Computed values

At the SCAN level, GaAs shows a net magnetization of 0.00 Bohr magnetons per atom.
According to r²SCAN, ScBiSr2O6 [No. 14] has a net magnetization of 0.00 Bohr magnetons per atom.
According to r²SCAN+rVV10, Zn15Al [P-6m2] has a net magnetization of 0.00 Bohr magnetons per atom.
According to r²SCAN, Nb2Rh9Te2 [I4mm] has a net magnetization of 0.00 Bohr magnetons per atom.
At the r²SCAN+rVV10 level, ordered In0.5Ga0.5As [No. 31] shows a net magnetization of 0.00 Bohr magnetons per atom.
At the r²SCAN+rVV10 level, TaS3 [No. 12] shows a net magnetization of 0.00 Bohr magnetons per atom.
At the SCAN level, RuTi2Mg2 [No. 139] shows a net magnetization of 0.00 Bohr magnetons per atom.
At the r²SCAN level, Ru8Tl7O28 [No. 166] (remark: the magnetic order is undecided) shows a net magnetization of 0.00 Bohr magnetons per atom.